Computed values

Crystal	Symmetry	System	Theory	Remark	Result
monoclinic HfO2	-	hafnium-site scandium complexed with hafnium-site aluminum	r²SCAN	-	metastable transition level above valence band (-1/-2) 0.55 eV
monoclinic ZrO2	No. 14	zirconium-site scandium complexed with zirconium-site aluminum	HSE06	-	metastable transition level above valence band (-1/-2) 1.22 eV; metastable transition level below conduction band (-1/-2) 3.99 eV
low quartz (SiO2)	-	copper interstitial defect complexed with silicon-site gallium	r²SCAN	the host may rearrange around Ga_Si–Cu_i(-2)	metastable transition level above valence band (-1/-2) 5.02 eV
GaAs	-	arsenic-site tellurium complexed with arsenic-site oxygen	HSE06	the host may rearrange around O_As–Te_As(0)	metastable transition level above valence band (+1/0) 0.13 eV; metastable transition level below conduction band (+1/0) 1.22 eV